Within LDA, sodium oxide (space group Fd-3m, No. 227) (-2% biaxial strain in the (111) plane) is found to have an energy relative to the unstrained cell of 2.059 meV/atom and a mean in-plane stress, positive in tension of -0.414 GPa.
NaIn2Cl3 (space group Immm) was studied in LDA, where its computed smallest direct gap equals 1.719 eV.
Within r2SCAN+D3(BJ), sulfur (space group C2/c, No. 15) (+0.75% biaxial strain in the (100) plane) is found to have a hole mass (harmonic mean over directions) of 1.805 m_e, an energy relative to the unstrained cell of 0.049 meV/atom and a mean in-plane stress, positive in tension of 0.087 GPa.
Within HSE06, CaZnSSe (space group P63mc) is found to have a mean electron effective mass of 0.19 electron masses.
Ni<sub>2</sub>Cu<sub>3</sub> (space group Immm, No. 71) (+2% biaxial strain in the (100) plane, other dimensions held) was studied in r2SCAN, where its density of states within about 0.2 eV of the Fermi level equals 0.904 states/eV per atom and its largest spin moment on one atom equals 0.520 μB.
Co<sub>3</sub>Ir<sub>3</sub>Al<sub>5</sub>Ge (space group Cmm2, No. 35) was studied in LDA, where its density of states within about 0.4 eV of the Fermi level equals 0.455 states/eV per atom, its spin polarisation near the Fermi level equals 3.58 % and its largest spin moment on one atom equals 0.368 μB.
UPtSn (space group P-62m, No. 189) was studied in BLYP+SOC, where its density of states within about 0.2 eV of the Fermi level equals 1.808 states/eV per atom, its largest spin moment on one atom equals 2.003 μB and its largest orbital moment on one atom, in size equals 2.447 μB.
Pd<sub>2</sub>Co<sub>3</sub>Pt<sub>2</sub>Ni (space group I-4m2, No. 119) (+1.5% biaxial strain in the (100) plane) was studied in PBEsol, where its spin polarisation near the Fermi level equals -65.60 %, its largest spin moment on one atom equals 1.928 μB, its energy relative to the unstrained cell equals 5.058 meV/atom and its mean in-plane stress, positive in tension equals 4.074 GPa.